ordered Hg0.5Mg0.5S in P3m1, #156, neutral vacant S site (Va_S) (next to 3 Hg and 1 Mg), 36-atom cell
functional: PBE
mean radial displacement of the defect's first coordination shell (positive outward): -0.133 Å
max. displacement of host atoms: 1.262 Å

(001) RbBiO2 surface in C2/c, #15, 5.0 Å film
functional: HSE06
valence band maximum below the vacuum level: 5.11 eV

bismuth bromide (BiBr3) in C2/m, #12, 2D sheet, 1 layer
functional: HSE06@PBE
theoretical minimum direct energy gap: 3.913 eV

Y2ScGaN4 in C2/m
functional: PET-OMat-S (machine-learned potential)
V/N: 12.9 Å³ per atom

LuAP (LuAlO3) in R3c, #161
functional: PBE
E_f: -3.33 eV atom⁻¹

(001) MgCuAl2 surface in Cmcm, #63, 7.0 Å film
functional: PBEsol
γ_surf: 1.57 J/m²

cadmium silicon arsenide (CdSiAs2) in R3m, #160, (11-20) face, 8.2 Å film
functional: PBE
valence band maximum below the vacuum level: 4.86 eV

C40 VSi2 in P6422, (0001) surface, 6.4 Å film
functional: PBE
mean nearest-neighbor separation: 2.501 Å
distance between the top and bottom atomic planes of the slab: 4.363 Å
minimum interatomic distance: 2.460 Å

(11-20) ordered PbSe0.5Te0.5 surface in R-3m, #166, 4.4 Å film
functional: PBE
electron affinity (EA): 3.38 eV

(100) Zn3SSe2 surface in Cmc21, #36, 11.7 Å film
functional: PBEsol
γ_surf: 0.38 J/m²

(100) ThCo2Si2 surface in I4/mmm, #139, 6.0 Å film
functional: rVV10
workfunction: 4.28 eV

NbW2Mo in C2/m, #12, neutral vacant W site (Va_W), 32-atom cell
functional: PBE
mean radial displacement of the defect's first coordination shell (positive outward): -0.033 Å
max. displacement of host atoms: 0.072 Å